[HSE06] O vacancy near the interface of SiO₂ on polar 4H-SiC surfaces, 3.1 Å from interface 1 on the amorphous SiO₂ side, Si-face (0001) 4H-SiC/SiO₂ interface, bonded to 2 Si atoms (remark: one site in one model; a metastable level; this method missed its lab check): vertical level above valence band of 4H-SiC (charge +2 to +1) = 3.32 eV, relaxation energy after the vertical transition (charge +2 to +1) = 2.17 eV, mass-weighted displacement ΔQ between the charge states (+2/+1) = 3.6 amu^½ Å